Computed values

ordered AlSb0.75As0.25 (space group P-43m, #215), Mn dopant on an Al site, ordered alloy, elemental reference states for all atomic chemical potentials by rev-vdW-DF2 with HSE06 band edges (remark: not checked against measurements) -> E_form (E_F at midgap) 1.42 eV, stable charge state q at midgap E_F -1 e
α-cristobalite SiO2(101) with 4.9 F per nm² and adsorbed Cl2, associative (non-dissociative) adsorption at 0.61 nm⁻² by r²SCAN+rVV10 -> adsorbate charge state from Bader charge analysis (net charge, electron gain negative) 0.01 e, vacuum energy level shift on adsorption -0.05 eV
H* on Ru(0001) with 4.9 pre-adsorbed I* per nm², 1.02 nm² surface supercell by rev-vdW-DF2 (remark: this method missed its lab check on clean surfaces) -> formation energy referenced to gas-phase H2 -0.36 eV, shift in adsorption energy vs. the clean surface (positive if weaker) 0.26 eV
Mo_4 cluster on the clean m-WO3(001) surface, lowest-energy 3D or upright configuration by r²SCAN+rVV10 (remark: may include a change of the surface itself) -> shortest Mo-Mo bond length in the cluster 2.18 Å, d_min to surface O 2.00 Å, net atomic charge summed over the cluster, Bader method 2.50 e, cluster net spin magnetic moment from Hirshfeld analysis 0.8 μB, E_adh (vs. isolated cluster at its as-adsorbed geometry, positive if bound) 9.33 eV
rutile TiO2 (space group P42/mnm), Cr on Ti's site, charge 0, spin 1, about C2 symmetry, nucleus: O with 2 Ti at 1.93 to 1.96 Å and 1 Cr at 1.94 Å, 1.94 Å from the atom with the most spin, mean of 2 alike by DFT-HSE06 -> a_iso(¹⁷O) 2.29 MHz, anisotropic ¹⁷O hyperfine coupling constant b (A∥ = a + 2b) 1.98 MHz, ¹⁷O NQCC -2.65 MHz, asymmetry parameter η 0.89, atomic spin population (Voronoi partitioning) 0.010 electrons, net s-electron spin within the atom's projector augmented-wave sphere -0.001 electrons
the reaction CH3CH(CH3)OH* → CH3CH(CH2)OH* + H* on Mo(110) precovered with 2.9 (CH3)3CN per nm², 1.75 nm² cell by rev-vdW-DF2 (remark: this method missed its lab check on clean surfaces' barriers) -> energy barrier for the surface reaction from the adsorbed initial state 0.77 eV, apparent activation barrier, referenced to the gas-phase reactant 0.31 eV
the reaction Al(CH3)2(Cp)* → Al(CH3)2* + (Cp)* on Al-terminated NiAl(100) by rev-vdW-DF2 (remark: this method puts whole depositions too far uphill; an adsorbate's ring lies on the surface, and has nearly left its metal) -> ΔE of reaction with adsorbates at infinite separation -0.59 eV
4H-silicon carbide, Ga dopant on a Si site adjacent to a Cl dopant on a C site, 4H polytype, charge -2, C1 symmetry, atom: the defect's Cl, with 3 Si and 1 Ga as neighbours by DFT-r2SCAN -> Einstein wavenumber ν̃_E in the stiffest direction with the remaining atoms held fixed 328 cm⁻¹, Einstein wavenumber along the intermediate principal axis (all other atoms fixed) 292 cm⁻¹, single-atom vibrational frequency in the softest direction with all other atoms frozen 236 cm⁻¹
amorphous InGaZnO_x (In/Ga/Zn molar ratio 2/1/1), In atom (bonded to 6 O; 3.44 Å from the defect) at an O vacancy with one H 3.7 Å away (charge -1; as H on metal; the missing O was bonded to 1 In, 1 Ga and 1 Zn; the metals nearest to the vacant site are In at 2.2 Å, In at 2.6 Å, Ga at 3.3 Å, Zn at 3.6 Å and Ga at 3.8 Å) by LAK on r²SCAN geometries (remark: such values missed their lab check, which had only other elements; a learned potential made the glass; it may ionize in a larger cell; metals trap two of the electrons, and in HSE06 such forms are almost never as stable as charge +1; includes a lasting rearrangement of the glass) -> ¹¹⁵In C_Q -135 MHz
beta-Ga2O3 (space group C2/m), Li on Ga's site next to Zn on Ga's site, charge 0, spin 1/2, on the Ga site with 4 O at a mean 1.84 Å and the Ga site with 4 O at a mean 1.84 Å, about C1 symmetry, nucleus: Ga with 6 O at 1.96 to 2.09 Å, 3.28 Å from the atom with the most spin by DFT-HSE06 -> atomic spin population (Voronoi partitioning) -0.002 electrons, net s-electron spin within the atom's projector augmented-wave sphere -0.002 electrons, local p-channel spin population (PAW-sphere projection) -0.002 electrons, d contribution to the site's PAW-sphere spin magnetisation 0.001 electrons
clean Ge(100)-p(2×2) with buckled dimers, surface Ge atom (bonded to 2 Ge, and to C of the adsorbate; 0.6 Å below the adsorbate-free surface's top heavy atom) beside reacted CH2 (inserted into a surface Ge-Ge bond), surface coverage 0.78 nm⁻² by r²SCAN ΔSCF on r²SCAN+rVV10 geometries (remark: a 3p hole stands in for the 3d one; other products may be lower; less sure, as electrons probably drifted into a level that the hole pulls down) -> Ge 3d5/2 BE (vs. E_vac of the adsorbate-free surface, one-point calibration to experiment) 34.07 eV, Ge 3d5/2 binding energy shift relative to the substrate peak 0.27 eV, final-state contribution to the Ge 3d5/2 core-level shift relative to the substrate peak -0.13 eV
amorphous In-Ga oxide (In:Ga = 1:2), O atom (bonded to 1 In and 2 Ga; 2.75 Å from the defect) at an O vacancy holding one H (charge -1; as H on metal; the missing O was bonded to 1 In and 2 Ga; nearest metals Ga at 1.5 Å, In at 1.6 Å, Ga at 2.3 Å, Ga at 3.3 Å and In at 3.4 Å) by LAK on r²SCAN geometries (remark: such values missed their lab check; a learned potential made the glass; metals trap two of the electrons, and in HSE06 such forms are almost never as stable as charge +1) -> ¹⁷O quadrupole coupling C_Q (eQV_zz/h) 4.71 MHz
non-crystalline In-Ga oxide of metal composition In:Ga = 2:1, O atom (neighbours Ga at 2.07 Å (which has 6 O), In at 2.11 Å (6 O), In at 2.14 Å (6 O), In at 2.42 Å (7 O); 3.67 Å from the defect) at an O vacancy (charge +2; the missing O was bonded to 2 In and 2 Ga; nearest metals In at 1.8 Å, Ga at 2.1 Å, In at 2.2 Å, Ga at 2.6 Å and Ga at 3.4 Å) by r²SCAN ΔSCF (remark: not checked against measurements; a learned potential made the glass; includes a lasting rearrangement of the glass; without the cell's charged background, about 0.2 eV higher per unit of positive charge) -> ΔE_B(O 1s) with respect to the pristine-film O average -0.99 eV
protonolysis reaction BH2CH3(g) + H2(g) → BH3(g) + CH4(g) by PW6B95-D3(BJ)//ωB97X-D3(BJ) -> reaction enthalpy ΔH_r (298 K) -1.5 kJ mol⁻¹
non-crystalline ZrO2 layer over a non-crystalline Al2O3 underlayer, O atom (bonded to 4 Zr at 2.11 to 2.36 Å; 2.2 Å from the defect's centre; 5.9 Å into the amorphous ZrO2 from the interface) at an O vacancy (charge +1; spin moment 1 μB; 5.6 Å into the amorphous ZrO2 from the interface) in a stack by PBEsol ΔSCF on HSE06 geometries (remark: atoms' shifts narrowly missed their lab check; one small model of the interface; includes a wider rearrangement of the stack) -> initial-state contribution to the O 1s core-level shift relative to the same atom without the defect 0.27 eV, final-state relaxation contribution to the O 1s BE shift vs. the same atom with no defect -0.16 eV
polar orthorhombic HfO2 (space group Pca2_1) with 6.25% of the cations replaced by La and 6.25% by Nb, biaxially strained (-2%) (001) film, single Hf28La2Nb2O64 SQS, coherent polarization reversal through the tetragonal structure by r²SCAN+rVV10 (remark: not checked against measurements) -> ΔE_sw (switching barrier) 56.5 meV per formula unit, reaction energy of polarization switching, E_final − E_initial, without dopant rearrangement -6.8 meV per formula unit, switched charge density along c divided by two (P_s) 58.0 μC/cm2
wurtzite gallium nitride, Mg dopant on a Ga site adjacent to a Fe dopant on a Ga site, charge -1, spin 5/2, about Cs symmetry, nucleus: Fe with 4 N at 1.92 to 1.98 Å, part of the defect and with the most spin by PBEsol on HSE06 geometries (remark: transition-metal guests' couplings missed their lab check; the orbital term is left out, and may be large) -> ⁵⁷Fe isotropic HFC constant -11.2 MHz, axial component T of the ⁵⁷Fe hyperfine tensor (A∥ = a_iso + 2T) -0.17 MHz
molybdenum phosphide (space group P-6m2, #187), vacancy-mediated migration of Na, substituting for Mo, as a complex with a vacant Mo site by DFT-r2SCAN (remark: not checked against measurements; a structure wasn't relaxed in its final electronic state; activation energies built on it missed their lab check) -> E_m in the (001) plane 3.92 eV, upper-bound activation energy for migration in three dimensions 5.35 eV, energy of the highest solute–vacancy exchange transition state above the lowest-energy solute–vacancy pair 0.84 eV
monoclinic hafnia (space group P2_1/c, #14), Lu dopant on a Hf site, q = -1 by DFT-r2SCAN (remark: such values missed their lab check) -> oxygen 1s initial-state core-level shift (CLS) in binding energy with respect to the pristine crystal, for the one atom with the lower value among 2 inequivalent types 2.1 Å from the center of the defect -0.59 eV, initial-state O 1s core-level binding energy shift relative to the pristine crystal for an atom 2.1 Å from the defect center (higher value of 2 inequivalent site types at that distance) -0.50 eV, O 1s core-electron binding energy shift ΔCEBE referenced to defect-free bulk (initial-state model, mean of 2 atoms at a distance of 2.2 Å from the defect centre) -0.44 eV, oxygen 1s initial-state chemical shift in binding energy, referenced to the perfect lattice and averaged over the 2 atoms in the lower-valued of 2 distinct sets lying 2.3 Å from the centre of the defect -0.43 eV, initial-state O 1s core-level binding energy shift relative to the pristine crystal for an atom 2.3 Å from the defect center (higher value of 2 inequivalent site types at that distance) -0.33 eV, O 1s XPS binding energy shift from the pristine host (initial-state approximation, one atom 3.6 Å away from the defect center) -0.21 eV
atomic H on mixed-terminated (Al/Co) CoAl(110) precovered with 4.4 AlCl species per nm², 0.91 nm² surface supercell by rev-vdW-DF2 -> shortest H-Co distance (adsorbate H, surface Co) 1.66 Å
polar orthorhombic (Pca21) Hf0.25Zr0.75O2 with Sr on 3.12% of the cation sites and compensating vacancies on 1.56% of the O sites, zero external stress, single Zr24Hf7SrO63 SQS cell, concerted ferroelectric switching via tetragonal geometry by DFT-PBEsol (remark: the same calculation in r2SCAN+rVV10 missed its lab check; real films switch at far lower fields) -> intrinsic coercive field from max. dE/dP along the path, forward switching 9.3 MV/cm, homogeneous-switching coercive field from the path's steepest slope, backward 6.1 MV/cm
hafnium silicate (space group I4_1/amd, #141), Hf monovacancy adjacent to a F dopant on an O site, charge -1, C1 symmetry, atom: the defect's F, with 1 Si and 1 Hf as neighbours by DFT-r2SCAN -> largest principal self-force constant with all other atoms frozen 31.4 eV/Å², self-force constant along the middle principal axis with the rest of the lattice frozen 5.92 eV/Å², on-site force constant along the softest direction (all other atoms fixed) 3.60 eV/Å²
IrSi (space group Pnma), Sb migration by the vacancy mechanism, on Si's site, paired with a vacancy of Si, axes b < a < c by PBEsol on r²SCAN geometries (remark: not checked against measurements; an upper bound; activation energies built on it missed their lab check) -> migration energy along [010] 1.59 eV, upper-bound activation energy for migration in three dimensions 3.16 eV, energy of the highest solute–vacancy exchange transition state above the lowest-energy solute–vacancy pair 1.28 eV
reaction Rh(MeCp)(chd)* → Rh(MeCp)* + chd* on Rh(211) precovered with 11.2 H per nm², 1.78 nm² cell, chd: 1,3-cyclohexadiene by harmonic transition-state theory on optB88-vdW//rev-vdW-DF2 (remark: the same calculation in rev-vdW-DF2 missed its lab check on clean surfaces' barriers; DFT didn't follow the whole path; an earlier saddle may be higher; may be too fast, as any rise to the separated fragments isn't counted) -> log10(reaction probability per collision from the gas) at 300 °C, site blocking by the layer ignored 0.0